Computed values

GeSi5N8 (I-4, No. 82), neutral V_N (next to 3 Si), 28-atom supercell by DFT (LDA) (remark: doubtful) -> total magnetization of the cell 0.436 Bohr magnetons, largest atomic spin magnetic moment 0.033 Bohr magnetons
GeSn2N4 (Pm, No. 6), Al_Sn (site 1 of 4), 25% Al doping by DFT-PBE (remark: doubtful: the moment doesn't fit the electron count, so bands are partly filled on this k-mesh) -> total magnetization of the cell 0.683 Bohr magnetons, largest atomic spin magnetic moment 0.110 Bohr magnetons
WMoS4 (P-6m2, No. 187), neutral Mo_i, 24-atom supercell by rVV10 (remark: doubtful: the moment doesn't fit the electron count, so bands are partly filled on this k-mesh) -> total magnetization of the cell 0.585 Bohr magnetons, largest atomic spin magnetic moment 0.228 Bohr magnetons
Al8Se5S3 (P3m1), Sn substituting for Al (site 5 of 8), 1 in 24 by PBE+D3(BJ) (remark: doubtful) -> total magnetization of the cell 0.375 Bohr magnetons, largest atomic spin magnetic moment 0.016 Bohr magnetons
CoCl2 (C2/m), neutral Cl vacancy, 36-atom cell by rVV10 (remark: doubtful) -> total magnetization of the cell 0.136 Bohr magnetons, largest atomic spin magnetic moment 2.455 Bohr magnetons
In2GaAlO6 (P-6m2), Pb substituting for In, 1 in 8 by DFT-PBE (remark: doubtful) -> total magnetization of the cell 0.091 Bohr magnetons, largest atomic spin magnetic moment 0.024 Bohr magnetons
CaCl2-type titanium dioxide, H_O, doped with 12.5% hydrogen and biaxially strained by -1.5% in the (100) plane by DFT (LDA) -> total magnetization of the cell 0.935 Bohr magnetons, largest atomic spin magnetic moment 0.401 Bohr magnetons
InAl2N3 (Cmc21, No. 36), C_N (3-fold site), 5.56% C doping by RPBE -> total magnetization of the cell 1 Bohr magnetons, largest atomic spin magnetic moment 0.520 Bohr magnetons
CaH2O2, F substituting for O in a sheet, 12.5% F by DFT-PBE -> total magnetization of the cell 1 Bohr magnetons, largest atomic spin magnetic moment 0.378 Bohr magnetons
HfSnS2Se2 (P3m1), Ga substituting for Sn, 1 in 4 by DFT (LDA) (remark: doubtful: the moment doesn't fit the electron count, so bands are partly filled on this k-mesh) -> total magnetization of the cell 0.778 Bohr magnetons, largest atomic spin magnetic moment 0.104 Bohr magnetons
CdHgSTe (R3m, No. 160), Bi_Te, 1-in-7 replacement by DFT-r2SCAN (remark: doubtful: the moment doesn't fit the electron count, so bands are partly filled on this k-mesh) -> total magnetization of the cell 0.750 Bohr magnetons, largest atomic spin magnetic moment 0.132 Bohr magnetons
ScBiFe2O6 (R3, No. 146), Ni_Fe (3-fold site), 1-in-8 replacement by DFT-PBE (remark: doubtful: the moment doesn't fit the electron count, so bands are partly filled on this k-mesh) -> total magnetization of the cell 2.148 Bohr magnetons, largest atomic spin magnetic moment 3.710 Bohr magnetons
Sn2SiGeC4 (P-4m2, No. 115), In_Sn, 1-in-8 replacement by DFT-PBEsol (remark: doubtful) -> total magnetization of the cell 0.091 Bohr magnetons, largest atomic spin magnetic moment 0.014 Bohr magnetons
Bi2Te2Se, neutral Bi_Te in a sheet, 35-atom supercell by TPSS -> total magnetization of the cell 0.992 Bohr magnetons, largest atomic spin magnetic moment 0.145 Bohr magnetons
K3TaNb2O9 (Cm, No. 8), N_O (site 6 of 6), 11.1% N doping by DFT-PBEsol -> total magnetization of the cell 1 Bohr magnetons, largest atomic spin magnetic moment 0.497 Bohr magnetons
LiH (Fm-3m), Ni substituting for Li, 6.25% Ni by DFT-r2SCAN -> total magnetization of the cell 1 Bohr magnetons, largest atomic spin magnetic moment 0.773 Bohr magnetons